| compound | system | functional | remark | result |
|---|---|---|---|---|
| interfacial In in the Mo(110)/Si3N4(0001) coincidence interface (beta polymorph of Si3N4) | one solute atom per 1.05 nm², with Si3N4 strained 3.6% and 1.5% to fit a 15:2 surface-cell match at 19.5° rotation | DFT-r2SCAN | not checked against measurements; an idealized interface, with no sites tried inside the Si3N4; the fracture surfaces are metastable; the parted face has a broken bond, near which the guest sits; includes a transfer of charge that parted faces wouldn't have | ΔE_seg (free surface) for a solute moving from a bulk Mo substitutional site onto the Si3N4 fracture surface, negative if bound -2.54 eV |
| Y at the Σ5 (001) twist grain boundary in bcc Mo | one solute atom per 0.99 nm² | DFT-r2SCAN | not checked against measurements | ΔE_seg,FS from substitutional bulk Mo, minimum-energy site on either fracture surface, negative if bound -3.62 eV |